[r2SCAN+rVV10] Sr2MgP2 [Cmc21]: conduction-band effective mass = 0.41 m₀
[r2SCAN shifted to the HSE06 gap] indium β-alumina (InAl11O17): E_onset (direct absorption, α = 1/μm) = 4.80 eV, calculated excess of the optical onset over the energy gap = 0.06 eV, E_onset (direct absorption, α = 10/μm) = 4.82 eV, α_dir(589 nm) = 0.00 per μm, ideal solar cell efficiency η (thickness L = 0.5 μm, direct absorption) = 0.0 %
[r2SCAN] YNi3Ga4 [P4/mmm]: calculated band gap = 0.00 eV
[r2SCAN] TiNb4Tc5 [P4/mmm]: plasma frequency = 5.54 eV, rms band velocity at the Fermi level = 7.82 ×10⁵ m/s, ρλ = 13.1 ×10⁻¹⁶ Ω m², plasma frequency along the direction where it is lowest = 5.07 eV, Drude plasma energy (maximum over directions) = 5.76 eV, figure of merit ρλ along the optimal transport axis = 12.3 ×10⁻¹⁶ Ω m²
[r2SCAN+U] Ag2FeF5 [Immm]: total magnetic moment per atom = 0.00 μ_B/atom
[r2SCAN+rVV10] Tl2AgTaS4 [P21/c]: 6s-projected electron count per Tl site in the occupied bands = 1.9, Tl 6s-band center vs. VBM (occupied states) = -3.99 eV, 6p-projected electron count per Tl site in the occupied bands = 0.9, 4d-projected electron count per Ag site in the occupied bands = 9.8, Ag 4d-band center vs. VBM (occupied states) = -3.24 eV, 5d-projected electron count per Ta site in the occupied bands = 3.6
[r2SCAN] AuCd-type NbPt: dNN(Nb–Nb) = 2.78 Å, dNN(Pt–Pt) = 2.78 Å
[r2SCAN] VCrGeC [P-3m1]: resistivity × MFP, worst axis = 54.0 ×10⁻¹⁶ Ω m²